Calculated properties

## bare m-HfO2(-111) surface, O atom (in C11H10Co2O5; bonded to C; one of 3 alike) of the adsorbed product of the step CCTBA → CO* + C11H10Co2O5* (CCTBA dissociates at its Co-C bond), areal coverage of 0.76 per square nanometer
r2SCAN+rVV10 results
remark: the product may have lower forms
r(O-C): 1.14 Å
height z (z = 0 at the top heavy atom of the adsorbate-free surface): 3.8 Å